DFT results

According to r2SCAN+rVV10, H2O adsorbed on a full inhibitor layer of acetylacetone (enol) (bound by Hacac → C5H7O2* + ½ H2; 2.5 per nm²) on clean Ru(0001) surface (surface cell area 1.57 nm²) has a shortest distance from the molecule's O to the surface's Ru of 2.22 Å, a shortest distance from the molecule's H to the surface's O of 1.61 Å, a shortest distance from the molecule's O to the surface's H of 2.15 Å, an elongation of the molecule's most stretched O-H bond on adsorption of 4 % and a net Bader charge of the adsorbed molecule of 0.05 e.
According to RPBE//rev-vdW-DF2, AlCl* + H* → Al* + HCl* on Al/Ni-terminated NiAl(110) (remark: this method puts whole depositions too far uphill) has a reaction energy (each species adsorbed separately) of 2.19 eV.
At the scalar-relativistic r2SCAN level, an isolated system of one neutral calcium atom and one neutral arsenic atom (lowest of the calculated electronic states) shows a highest occupied orbital energy (1.8 Å apart) of -3.74 eV, a highest occupied orbital energy (2 Å apart) of -3.93 eV, a highest occupied orbital energy (2.2 Å apart) of -3.55 eV and a highest occupied orbital energy (2.4 Å apart) of -3.76 eV.
According to r2SCAN+rVV10, polar orthorhombic (Pca21) Hf0.5Zr0.5O2 with Ti on 18.8% of the cation sites (stress-free, one quasi-random Hf13Zr13Ti6O64 cell, lowest unconstrained path found for polarization reversal in 32 formula units) has a volume per cation site (at the transition state) of 33.16 Å³ and a theoretical band gap (at the transition state) of 3.43 eV.
According to HSE06, Al on Hf's site next to a vacancy of O in HfZrO4 (Pc) (polar orthorhombic phase, Hf and Zr in alternate (001) planes, charge 0, spin 1/2, on the O site with 2 Hf and 2 Zr at a mean 2.19 Å, about C1 symmetry, nucleus: O with 1 Al at 2.01 Å, 2 Zr at 2.19 to 2.46 Å and 1 Hf at 2.21 Å, 2.21 Å from the atom with the most spin) has an isotropic ¹⁷O hyperfine coupling a of -8.12 MHz, an axial ¹⁷O hyperfine coupling b (A∥ = a + 2b) of -2.14 MHz, a quadrupole coupling eQVzz/h of ¹⁷O of -1.25 MHz, a field-gradient asymmetry η of 0.16, a net spin on the atom (in its Voronoi cell) of 0.035 electrons and a net s spin on the atom (in its PAW sphere) of 0.001 electrons.
At the r2SCAN+rVV10//rev-vdW-DF2 level, the reaction Mo(OH)Cl* → Mo(OH)* + Cl* on Mo/N-terminated β-Mo2N(001) (remark: this method puts whole depositions too far uphill) shows a reaction energy (each species adsorbed separately) of 0.52 eV.
According to DD-PBE0 on HSE06 geometries, a Mg-for-Zn substitution paired with F at an interstitial site in IGZO (InGaZnO4) (P2/m) (Ga and Zn ordered in rows, charge 0, spin 1/2, about C1 symmetry, nucleus: In with 6 O at 2.16 to 2.23 Å, 5.09 Å from the atom with the most spin) (remark: a lower, rearranged state exists; the isotropic part lacks core polarization) has an isotropic ¹¹⁵In hyperfine coupling a of -6.46 MHz and an axial ¹¹⁵In hyperfine coupling b (A∥ = a + 2b) of -0.14 MHz.
At the LDA level, w-GaN:Y with Y at 16.7% of cation sites ((0001) film, in-plane biaxial strain 0%, a single quasi-random Ga40Y8N48 configuration, best (lowest) unconstrained path found for reversing P in 48 f.u.) (remark: not checked against measurements) shows a switching barrier of 96.3 meV per formula unit.
According to r2SCAN+rVV10 on rescaled rev-vdW-DF2 geometries, substitutional P at the Rh site 4.3 Å below the Al/Rh-terminated RhAl(110) surface (remark: the same calculation in rev-vdW-DF2 missed its lab check on pure metals) has a substitution energy (P taken from gaseous PH3 minus 3/2 H2, Rh returned to solid Rh) of 3.73 eV.
According to rev-vdW-DF2, a single Al-for-Ti substitution 4.6 Å deep in the Si/Ti-terminated C54-TiSi2(131) slab (lattice constants ordered a < b < c) (remark: this method missed its lab check on pure metals) has a substitution energy (Al taken from solid Al, Ti returned to solid Ti) of 2.68 eV.
At the HSE06 ΔSCF on r2SCAN+rVV10 geometries level, a C atom (in C4H8O; bonded to H, O and C, and to O of the surface) of reacted butanal (turned into C4H9O2 (with OH from the slab, on Si)) on α-cristobalite SiO2(101) with 4.9 single silanols per nm² (coverage 0.61 per nm²) (remark: its lab check passed, but had no case like this; other products may be lower) shows a core-level C 1s binding energy (from the vacuum level of the adsorbate-free surface, calibrated to one measured line) of 293.72 eV.
According to rev-vdW-DF2, an ordered monolayer of the amine C6H7N (R-NH2 → RNH2*, R = phenyl) on bare Co(0001) (3.17 molecules per nm², 1 per cell) (remark: not checked against measurements) has a reaction energy per molecule (from the uncoated surface and the gas, negative if favourable) of -1.10 eV, a reaction energy per area (from the uncoated surface and the gas, negative if favourable) of -3.5 eV/nm² and a work function of the uncoated surface of 5.23 eV.